Calculated properties

Q: What does r2SCAN+rVV10 give for a tantalum dioxide (100) (P4<sub>2</sub>/mnm)/AlGaN<sub>2</sub>(100) (Pmc2<sub>1</sub>) [wurtzite (11-20)] junction?
A: The closest atomic contact across the interface is 1.75 Å and the interfacial dipole energy is 1.52 eV.

Task: estimate the r2SCAN+rVV10 result for an AlTi<sub>4</sub>N<sub>3</sub>(0001) (P6<sub>3</sub>/mmc)/boron arsenate (100) (I-4) junction.
Answer: closest atomic contact across the interface 1.91 Å and interfacial dipole energy -1.71 eV